With DFT (r2SCAN), we obtain for Mn on W's site in W2N [I41/amd] a Bader charge on Mn of 0.83 e, an atomic magnetic moment of manganese of 3.52 Bohr magnetons, a relaxation volume ΔV_rel of -0.3 Å^3, a shortest manganese-nitrogen distance of 2.14 Å and a shortest manganese-tungsten distance of 2.77 Å.
Calculations on Mn substituting for In at the (111) coherent twin boundary in InP [F-43m] (ortho-twin, in the -1 charge state) with r2SCAN (VASP) (remark: a relaxation didn't converge) yield a Bader charge on Mn at the site closest to the fault plane of 1.0 e, a minimum Mn–P separation for the site nearest the fault plane of 2.461 Å, a distance of the Mn atom from its nominal position when occupying the site nearest the fault plane of 0.02 Å, a Bader charge on Mn in the bulk-like region far from the fault of 1.0 e, a d_min(Mn–P) far from the fault of 2.456 Å and an off-center displacement of Mn far from the fault of 0.02 Å.